First-principles data

Si(100)-(2×1):H with one H on each dimer atom, etch step (*Si)2SiCl2 + HCl(g) → (*Si)SiCl3 + *SiH (HCl breaking the Si-Si back bond; once the site has reacted with 1 HCl), 1.18 nm² slab cell
functional: ωB97M-V//r2SCAN+rVV10
remark: not checked against measurements
adsorption energy before reaction (negative if bound): -0.16 eV
lowest reaction energy found among the sites, separated reactants to product: -0.67 eV

hydroxylated α-cristobalite SiO$_{2}$(101) (4.9 OH/nm², single silanols), etch step (*O)2SiF2 + MeOH(g) → (*O)SiF2(OCH3) + *OH (MeOH breaking the Si-O back bond; once the site has reacted with 1 HF), A$_{cell}$ = 1.63 nm²
functional: r2SCAN+rVV10
remark: not checked against measurements
reactant adsorption energy (negative if bound): -0.81 eV
product energy relative to the separated reactants: -0.12 eV
product energy relative to the separated reactants at the best site found: -0.28 eV